We ran DFT-r2SCAN on Ta3ReRu (No. 123) and found that its L* is 79, its a* (CIELAB colour) is 3, its CIELAB yellow-blue coordinate b* is 0.00 and its colour coordinate C* (CIELAB) is 3.